Simulation summary

When the (010) surface of Si8TaW3 (space group Cmmm, No. 65) (d_slab = 11.8 Å) is calculated with LDA, the work function is 4.52 eV.

When the (100) surface of PW (space group I4_1md, No. 109) (d_slab = 6.4 Å) is calculated with GGA-PBEsol, the work function is 4.96 eV.

We ran GGA-PBEsol on the (010) surface of GeSiTi (space group Fdd2, No. 43) (d_slab = 10.8 Å) and found that its work function is 3.99 eV.

Measurements on O2Ru (P42/mnm) find a work function of 5 eV. When the (100) surface of O2Ru (space group P4_2/mnm, No. 136) (d_slab = 11.2 Å) is calculated with AM05, the work function is 5.58 eV.

We ran GGA-PBEsol on the (010) surface of lautite (CuAsS) (space group Pnma) (7.5 Å film) and found that its work function is 5.06 eV.

When the (010) surface of CdMgO4Zn2 (space group Amm2, No. 38) (d_slab = 11.8 Å) is calculated with GGA-PBEsol, the work function is 5.53 eV.

We ran r²SCAN on arsenic substituting for sulfur in a sheet of MoS2 (1 out of 24) (remark: doubtful) and found that its work function is 6.13 eV.

Measurements on Co (fcc, Fm-3m) find a work function of 5 eV. We ran optB88-vdW on the (111) surface of Co (space group Fm-3m) (12.2 Å film) and found that its work function is 4.98 eV.

When iodine substituting for tellurium (6-fold site) in a sheet of Bi2SnTe4 (25% I-doped) is calculated with WC (remark: doubtful), the work function is 3.96 eV.

We ran GGA-PBEsol on the (001) surface of Mo2Ta (space group Cmcm, No. 63) (d_slab = 9.0 Å) and found that its work function is 4.60 eV.

When a (110) thin film of InSb (approximately 9 Å thick, with N on the outermost Sb sites) is calculated with GGA-PBE, the work function is 4.46 eV.

Experimentally, NTa (phase not stated) has a work function of 4.3 eV (film, approximate, gate metal). When the (11-20) surface of θ-NTa (d_slab = 7.4 Å) is calculated with GGA-PBE, the work function is 4.42 eV.

We ran GGA-PBEsol on the (110) surface of Al2Ru (space group I4/mmm, No. 139) (d_slab = 13.4 Å) and found that its work function is 4.48 eV.

When chlorine substituting for selenium (site 3 of 3) in a sheet of PdSe6Ta2 (16.7% Cl-doped) is calculated with optB88-vdW (remark: doubtful), the work function is 4.93 eV.

Experiment gives Te (P3121) a work function of 4.8 eV (photoelectric). We ran LDA on the (100) surface of Te (space group Cmmm, No. 65) (d_slab = 6.8 Å) (remark: doubtful) and found that its work function is 4.91 eV.

We ran GGA-PBE on the (100) surface of S2V (space group P4_2/mnm, No. 136) (d_slab = 11.3 Å) and found that its work function is 5.70 eV.